r²SCAN gives Sr2Pd4Sn3Si in P-4m2 a CIELAB lightness of 85, a CIE a* of -1, a CIE b* of 16 and a C*ab of 16.
r²SCAN predicts that Mg2Ni2PtZn5 in P4/mbm has a CIELAB lightness of 80, a CIE a* of 3, a CIE b* of 3 and a C*ab of 4.
r²SCAN predicts that TaNb5Mo4 in P4/mmm has a CIELAB lightness of 80, a CIE a* of 2, a CIE b* of 0.00 and a C*ab of 2.
r²SCAN predicts that CaNi2Zn9 in I4_1/amd has a CIELAB lightness of 83, a CIE a* of 2, a CIE b* of 0.00 and a C*ab of 2.
r²SCAN gives Ca3Rh2Ge4 in C2/m a CIELAB lightness of 75, a CIE a* of -1, a CIE b* of 3 and a C*ab of 3.
r²SCAN gives HfZrCSe in P-3m1 a CIELAB lightness of 73, a CIE a* of 3, a CIE b* of 10 and a C*ab of 11.
r²SCAN gives CrIrGa2 in Fm-3m a CIELAB lightness of 72, a CIE a* of 2, a CIE b* of 1 and a C*ab of 2.
r²SCAN predicts that Ca2ZrRh4As3 in P-4m2 has a CIELAB lightness of 74, a CIE a* of 3, a CIE b* of 0.00 and a C*ab of 3.
r²SCAN gives LaIr3Ga2 in P6/mmm a CIELAB lightness of 82, a CIE a* of -2, a CIE b* of 5 and a C*ab of 5.
r²SCAN predicts that Nb4WRh in P2/m has a CIELAB lightness of 84, a CIE a* of 1, a CIE b* of 6 and a C*ab of 6.
r²SCAN predicts that Ba2Pt4Zn3Ga in P-4m2 has a CIELAB lightness of 80, a CIE a* of 4, a CIE b* of 12 and a C*ab of 13.
r²SCAN predicts that Ca2Pd2Al3 in C2/m has a CIELAB lightness of 78, a CIE a* of 3, a CIE b* of 6 and a C*ab of 6.
r²SCAN gives Ca3Mg4Ag4 in Immm a CIELAB lightness of 90, a CIE a* of 3, a CIE b* of 2 and a C*ab of 4.
r²SCAN gives Ca3Mg5Ag in P-62m a CIELAB lightness of 90, a CIE a* of -3, a CIE b* of 3 and a C*ab of 4.
r²SCAN gives La2RhP in Amm2 a CIELAB lightness of 74, a CIE a* of 2, a CIE b* of 0.00 and a C*ab of 2.
r²SCAN predicts that Ca2Pd3PtSn4 in P-4m2 has a CIELAB lightness of 84, a CIE a* of -1, a CIE b* of 19 and a C*ab of 19.
r²SCAN predicts that LaPtAg2 in Cmcm has a CIELAB lightness of 77, a CIE a* of 2, a CIE b* of 6 and a C*ab of 6.
r²SCAN gives CaAu4In5 in C2/m a CIELAB lightness of 90, a CIE a* of -1, a CIE b* of 1 and a C*ab of 2.
r²SCAN gives YAl4Sn in F-43m a CIELAB lightness of 88, a CIE a* of -1, a CIE b* of 1 and a C*ab of 1.
r²SCAN predicts that Sr2RhZrO6 in Fm-3m has a CIELAB lightness of 46, a CIE a* of -2, a CIE b* of -1 and a C*ab of 2.
r²SCAN gives VMnGa2 in P4/mmm a CIELAB lightness of 77, a CIE a* of -1, a CIE b* of 4 and a C*ab of 5.
r²SCAN gives LaPd2GaGe in P4/nmm a CIELAB lightness of 77, a CIE a* of 2, a CIE b* of 9 and a C*ab of 10.
r²SCAN gives GdRu2SiC in Cmcm a CIELAB lightness of 75, a CIE a* of 1, a CIE b* of 1 and a C*ab of 2.
r²SCAN gives Y3Mg3CuGa2 in P-62m a CIELAB lightness of 83, a CIE a* of -6, a CIE b* of 4 and a C*ab of 8.
r²SCAN gives Ca2Cu5Ga5 in Pmmm a CIELAB lightness of 82, a CIE a* of 0.00, a CIE b* of 0.00 and a C*ab of 0.00.
r²SCAN predicts that LuOs2Al10 in Cmcm has a CIELAB lightness of 80, a CIE a* of -1, a CIE b* of 0.00 and a C*ab of 1.
r²SCAN predicts that ZrNiSb in F-43m has a CIELAB lightness of 70, a CIE a* of -4, a CIE b* of -6 and a C*ab of 7.
r²SCAN gives Ti4WC4N in R-3m a CIELAB lightness of 65, a CIE a* of 3, a CIE b* of -5 and a C*ab of 6.
r²SCAN gives Ir2CuGa2 in P4/mbm a CIELAB lightness of 81, a CIE a* of -3, a CIE b* of 11 and a C*ab of 11.
r²SCAN gives CaV2As2 in I4/mmm a CIELAB lightness of 69, a CIE a* of 2, a CIE b* of -2 and a C*ab of 3.
r²SCAN predicts that Sc2Zn3Ge3 in Pmmm has a CIELAB lightness of 85, a CIE a* of -1, a CIE b* of 0.00 and a C*ab of 1.
r²SCAN predicts that SrIn2Ga in Amm2 has a CIELAB lightness of 85, a CIE a* of -1, a CIE b* of -2 and a C*ab of 2.